Formula  Case  Method  Remark  Result
the midpoint of the slip by 1/3[1-100] on (0001) in a random hcp Ru0.833W0.167 alloy  without segregation  r²SCAN  not checked against measurements  GSF energy 812 mJ/m²
Hf0.5Zr0.5O2:La (Pca2₁, 18.8% cation-site substitution, 4.69% of O sites vacant for charge balance)  cell and ions relaxed to zero stress, single Hf13Zr13La6O61 SQS cell, single-domain state, 1 along the long axis, 3 along P measured from the fluorite phase  r²SCAN  not checked against measurements; the polar phase is strongly distorted  stiffness coefficient C44 70 GPa; stiffness coefficient C55 59 GPa; stiffness coefficient C66 77 GPa